Simulation summary

Within scalar-relativistic ωB97M-V, an isolated pair of neutral Mn and Y atoms (lowest electronic state found, relative to the separate atoms) (remark: not checked against measurements) is found to have a potential energy of interaction with the atoms 1.2 Å apart of 38.58 eV, a potential energy of interaction with the atoms 1.3 Å apart of 23.57 eV, a potential energy of interaction with the atoms 1.4 Å apart of 14.45 eV, a potential energy of interaction with the atoms 1.5 Å apart of 8.860 eV, a potential energy of interaction with the atoms 1.6 Å apart of 5.521 eV and a potential energy of interaction with the atoms 1.8 Å apart of 2.382 eV.

a free pair of neutral vanadium and lanthanum atoms (lowest electronic state found, relative to the separate atoms) was studied in scalar-relativistic r2SCAN (remark: not checked against measurements; r2SCAN's free V atom has a configuration that isn't the lowest in CCSD(T); r2SCAN's free La atom has a configuration that isn't the lowest in CCSD(T)), where its potential energy of interaction with the atoms 1.6 Å apart equals 6.939 eV, its potential energy of interaction with the atoms 1.8 Å apart equals 0.654 eV, its potential energy of interaction with the atoms 2 Å apart equals -1.421 eV and its potential energy of interaction with the atoms 2.2 Å apart equals -1.963 eV.